Simulation summary

crystal	space group	theory	remark	enthalpy of formation [eV per atom]
Rb2LuScS4	P-3m1, no. 164	DFT-r2SCAN	-	-2.1
Sr3CaS4	Cmmm, no. 65	MACE-MPA-0+D3(BJ) (machine-learned potential)	-	-2.3
Ba2CdB2O6	C2/m, no. 12	DFT (LDA)	-	-2.8
LaAuO3	P21/m	r2SCAN+D3(BJ)	doubtful: it includes the strain energy of another functional's geometry	-2.1
Ca2HfS4	I4/mmm, no. 139	MACE-MPA-0 (machine-learned potential)	-	-1.7
BaSiTeO6	P-6c2, no. 188	SevenNet-l3i5 (machine-learned potential)	-	-2.1
HfIrCoAl	F-43m, no. 216	TPSS	doubtful: it includes the strain energy of another functional's geometry	-0.8
LaInS2	R-3m, no. 166	DFT-r2SCAN	-	-1.5